Simulation summary

Q: What does r2SCAN give for Na2SrAsH (P4/mmm)?
A: The electron effective mass m* is 0.44 mₑ.

Task: estimate the r2SCAN result for CsK2ScF6 (P21/c).
Answer: electron effective mass m* 0.61 mₑ

Q: What does r2SCAN give for Pb$_{3}$ZrF$_{10}$ (#63)?
A: The electron effective mass m* is 1.40 mₑ.

Task: estimate the r2SCAN+rVV10 result for Cs$_{3}$PaTe$_{4}$ (#65).
Answer: electron effective mass m* 7.50 mₑ

Q: What does r2SCAN give for double perovskite Ba$_{2}$ZnMoO$_{6}$?
A: The electron effective mass m* is 1.60 mₑ.

Task: estimate the r2SCAN result for Li$_{3}$B$_{7}$O$_{12}$ (#2).
Answer: electron effective mass m* 0.75 mₑ

Task: estimate the r2SCAN result for NaLi3Pa4O12 (Im-3).
Answer: electron effective mass m* 3.90 mₑ

Task: estimate the r2SCAN+U+rVV10 result for vanadium(III) oxybromide (#59).
Answer: electron effective mass m* 4.40 mₑ

Q: What does r2SCAN+rVV10 give for C$_{5}$H$_{4}$Br$_{2}$S$_{4}$ (#14)?
A: The electron effective mass m* is 7.70 mₑ.

Task: estimate the r2SCAN result for RbHClF (Ima2).
Answer: electron effective mass m* 0.48 mₑ

Task: estimate the r2SCAN result for CaPdO$_{3}$ (#74).
Answer: electron effective mass m* 1.40 mₑ

Q: What does r2SCAN+rVV10 give for C$_{13}$H$_{17}$NO$_{3}$ (#9)?
A: The electron effective mass m* is 7.10 mₑ.

Task: estimate the r2SCAN+rVV10 result for RbNCl (#14).
Answer: electron effective mass m* 14.00 mₑ

Q: What does r2SCAN+rVV10 give for Cs4HBrCl2 (P2/m)?
A: The electron effective mass m* is 0.74 mₑ.

Q: What does r2SCAN+rVV10 give for CsAgScCl$_{6}$ (#5)?
A: The electron effective mass m* is 8.10 mₑ.

Q: What does r2SCAN give for Li2GeO3 (C2/m)?
A: The electron effective mass m* is 0.53 mₑ.